Calculated properties

## Cu₂Li₄Te₃ in P-3m1, No. 164
Meep, on r²SCAN+D4 with the gap of HSE06 results
polarization extinction ratio (PER) of the wire grid at 248 nm: 41.6 dB
transmission of the wire grid at 248 nm: 40 %